Pm-3m YAg(111) on R-3m Bi2GeTe4(0001) by r²SCAN+rVV10 => shortest interatomic distance across the interface 2.98 Å, interface dipole -2.12 eV